DFT results

Compound; Space group; Case; Functional; Remark; Substitution energy E_sub [eV]
spinel Mg₂VO₄; -; substitutional Na impurity at the Mg site (Na_Mg), sublattice concentration 1/8; HSE06; doubtful: the cells may be in different spin or electronic states, so their differences needn't come from the stated change; 2.65
trigonal Bi₂InSb₃Te₉; P3m1; substitutional Sn impurity at the Bi site (Sn_Bi) (site 1 of 2), sublattice concentration 1/6; LDA; doubtful: it includes the strain energy of another functional's geometry; 0.16
RuAgO4; C2/c; Mn substituting for Ru, 1 in 4; TM; doubtful: it includes the strain energy of another functional's geometry; -2.09
orthorhombic Zr₃Ni₄Bi₂Sb₂; Fmm2; substitutional vanadium impurity at the Zr site (site 2 of 2), sublattice concentration 1/9; r2SCAN; -; 2.21